Calculated properties

Compound & Space group & Theory & EFG Vzz (O) [×10²¹ V/m²] & O-site field-gradient asymmetry parameter & Unsigned quadrupole coupling constant (QCC) of O [MHz] & Highest ν_NQR(O) [MHz] \\
\hline
triclinic C14H16N2OPd & No. 2 & r²SCAN+rVV10 & -15.6 & 0.11 & 9.68 & 2.90 \\